First-principles data

| Compound | Symmetry | Case | Method | E$_{vac}$ − E$_{F}$ [eV] |
|---|---|---|---|---|
| NiTi$_{2}$ | Cmcm | (0 1 0)-oriented surface, t$_{film}$ = 8.6 Å | r²SCAN | 3.60 |
| NiPdPtMo | P4mm | (1 1 0)-oriented surface, t$_{film}$ = 3.8 Å | GGA-PBEsol | 4.96 |
| InPdPtLa | R3m | (11-20)-oriented surface, t$_{film}$ = 9.2 Å | GGA-PBEsol | 3.90 |
| Pd$_{3}$PtW$_{2}$ | Pmm2 | (1 1 0)-oriented surface, t$_{film}$ = 4.5 Å | r²SCAN | 5.01 |
| Heusler AlNi$_{2}$Ta | - | (1 1 0)-oriented surface, t$_{film}$ = 12.6 Å | r2SCAN+rVV10 | 4.56 |
| InPd$_{3}$ | P6$_{3}$/mmc | (0001)-oriented surface, t$_{film}$ = 11.3 Å | MS-PBEl | 4.65 |
| PtRu | R-3m | (11-20)-oriented surface, t$_{film}$ = 8.1 Å | DFT-LDA | 5.35 |
| Ga$_{2}$Nb$_{2}$Hf | P4/mbm | (1 0 0)-oriented surface, t$_{film}$ = 17.5 Å | GGA-PBEsol | 4.04 |